Calculated properties

1. Ba6IrPd2 (space group Pnnm, #58): DFT-r2SCAN mean Bader charge (Ba) 0.89 e, mean Bader charge (Ir) -2.03 e, mean Bader charge (Pd) -1.65 e